Within r2SCAN+rVV10, a rearranged F-bearing amorphous HfO2 surface in which 1.7 O atoms per nm² have each been replaced by 2 F (1.20 nm² cell) (remark: a rebuilt layer, which a real surface needn't reach; from a provisional projection; one patch of a glass that a learned potential made) is found to have a mean F-Hf ICOHP (added F bonded to 2 Hf) of -4.00 eV and a mean F-Hf bond order ICOBI (added F bonded to 2 Hf) of 0.41.